DFT results

1. NbTa₂HfC₄ (space group No. 160), (112̄0) slab, 6.3 Å slab: HSE06 electron work function 3.94 eV
2. ZnCd₂SeTe₂ (space group No. 156), substitutional antimony impurity at the tellurium site (site 3 of 4), substitution level 1/16: r²SCAN+D3(BJ)-ATM substitution energy 1.52 eV
3. Ba₂P₇I (space group No. 11), substitutional selenium impurity at the phosphorus site (site 5 of 5), substitution level 1/28: r2SCAN M_tot per cell 1 Bohr magnetons, maximum site-projected spin moment 0.187 Bohr magnetons
4. RhRu₅ (space group No. 187), (112̄0) slab, 8.1 Å slab: SOGGA density of states within about 0.2 eV of the Fermi energy 1.479 states/eV per atom